DFT results

| formula | space group | method | remark | net magnetic moment μ [Bohr magnetons per atom] |
|---|---|---|---|---|
| ScSiO3 | Fd-3m | r2SCAN meta-GGA | - | 0.00 |
| CuMgFeO3 | P4/nmm | r2SCAN+U | - | 0.00 |
| BaCrRuH6 | P43 | r2SCAN meta-GGA | - | 0.00 |
| Cr2InAs3 | P-3m1 | r2SCAN+rVV10 | - | 0.00 |
| ThCu5Sb3 | P4/nmm | r2SCAN+rVV10 | - | 0.00 |
| Cu2Co3O5 | P-3m1 | r2SCAN+U | the magnetic order is undecided | 0.50 |
| Zn2Sn2As3P | P2221 | r2SCAN+rVV10 | - | 0.00 |
| LaCu3O6 | P-1 | r2SCAN meta-GGA | - | 0.00 |
| CaCdSe2 | Pnma | r2SCAN meta-GGA | - | 0.00 |
| Zn3ZrS5 | Pnma | r2SCAN+rVV10 | - | 0.00 |
| Zr(CN2)2 | Pbcn | r2SCAN+rVV10 | - | 0.00 |
| BaCuFeO3 | I4/mmm | r2SCAN+U | - | 0.00 |
| caesium tetraiodoferrate(III) | Pnma | r2SCAN+U+rVV10 | - | 0.00 |
| discandium carbide | P-3m1 | r2SCAN meta-GGA | - | 0.00 |
| Co2NiAl2 | I4mm | DFT (PBEsol) | the magnetic order is undecided | 0.19 |
| LaYCo2Ni6B2 | P6/mmm | DFT (PBEsol) | - | 0.00 |